Simulation summary

According to HSE06, AuCCrSc2 [Cmmm] (magnetic configuration: parallel) has a mean density of states in a window of roughly ±0.4 eV centred on EF of 0.340 states/eV per atom, a spin polarisation near the Fermi level of -8.08 % and a max. atomic spin moment ms of 2.354 μB. At the r2SCAN level, Cd2Te7Zn5 [R3m] (+1% biaxial (0001) strain at constant perpendicular cell length) shows a ΔE vs. the undeformed cell of 1.772 meV/atom and an average in-plane stress (tensile positive) of 1.030 GPa. According to r2SCAN, In5N2Sb3 [Imm2] (at 3 GPa) has a maximum first-shell In–neighbour separation r_max of 3.358 angstrom and a volumetric change of -4.441 %. At the PBEsol level, Ga4Nb3O16Ta [C2] (uniaxially strained by -3.6% along [001]) shows a calculated minimum vertical band gap of 3.233 eV. At the HSE06 level, AuPd3Ta4 [Pm] shows a volume per atom of 17 Å³ per atom. According to PET-OMat-S (machine-learned potential), Al5IrTi2 [C2/m] has a volume per atom of 16 Å³ per atom. According to HSE06, Ni5Rh7 [Pmm2] (remark: doubtful: it includes the strain energy of another functional's geometry) has a formation energy from the elements of -0.1 eV per atom. At the r2SCAN level, CLu2N2O2 [P-3m1] shows a volume per atom of 13 Å³ per atom. According to r2SCAN+SOC, Cu4Pd3Pt [P4/mmm] (P4/mmm configuration, 33% heteroatomic pairs) has a mean density of states in a window of roughly ±0.4 eV centred on EF of 0.985 states/eV per atom and an energy relative to the ordered Im-3m structure of 5.091 meV/atom. At the r2SCAN level, wurtzite CdTe (biaxially strained by -1.6% in the (10-10) plane) shows a length of lattice vector c of 7.475 angstrom, a ρ of 5.737 g/cm^3, a mean NN distance of 2.824 angstrom, a shortest bond length from Cd to its first coordination sphere of 2.824 angstrom, a maximum first-shell Cd–neighbour separation r_max of 2.835 angstrom and a strain perpendicular to the (10-10) plane of 1.650 %. Experiment gives unstrained CdTe (wurtzite, P63mc) a = 4.57, c = 7.47 Å (298 K) and a density of 5.9 g/cm³ (300 K). At the optB88-vdW level, GePt3Sc [P4mm] shows a mean density of states in a window of roughly ±0.2 eV centred on EF of 0.375 states/eV per atom. According to PBEsol, CoGaPt [C2/m] has a K0 of 206 GPa. According to rVV10, NiS2 [P63mc] (uniaxially strained by -3.6% along [11-20]) has a mean density of states in a window of roughly ±0.2 eV centred on EF of 0.381 states/eV per atom, a ΔE vs. the undeformed cell of 9.755 meV/atom and a uniaxial stress (tension positive) of -5.210 GPa. According to HSE12s, Sc4HfTaCo6 [I4/mmm] has a calculated bandgap energy of 0.0 eV. At the r2SCAN level, FHLa2S2 [P-6m2] (in the La2Se2HF lattice) shows an elastic-constant Debye temperature TD of 333.7 K. According to MACE-MPA-0 (machine-learned potential), BiGaO6Zn2 [R3] has an elastic constant C44 of 50.53 GPa, a Poisson's ratio (Hill) of 0.340, a polycrystalline longitudinal sound velocity of 5.770 km/s, a polycrystalline shear wave velocity of 2.839 km/s and an elastic-constant Debye temperature TD of 419.8 K. At the HSE06+D3(BJ) level, C12H14Cl2P2O8 [P-1] shows a calculated bandgap energy of 4.2 eV. At the EAM (force field) level, Au2Cu3 [R-3m] shows a volume per atom of 14 Å³ per atom. According to LDA, IrNi2Si4 [R-3m] has a mean density of states in a window of roughly ±0.2 eV centred on EF of 0.306 states/eV per atom. At the PBEsol level, AuF6P [C2/c] shows an electron effective mass of 0.96 mₑ. At the r2SCAN+D3(BJ) level, AsSb [P63mc] shows a formation energy from the elements of 0.2 eV per atom. According to r2SCAN+rVV10, Pt2PdMn3 [P3m1] (remark: not the ground state; doubtful: it includes the strain energy of another functional's geometry) has a formation energy from the elements of -0.3 eV per atom. According to HSE06, CaS2 [C2/c] has a ρ of 2.573 g/cm^3, a mean NN distance of 2.358 angstrom, an a of 8.838 angstrom, a lattice parameter b of 4.345 angstrom, a length of lattice vector c of 8.038 angstrom and a β angle of the conventional unit cell of 119.4 °. According to SevenNet-0 (machine-learned potential), SmAgAuGa2 [P4/nmm] has a volume per atom of 21 Å³ per atom.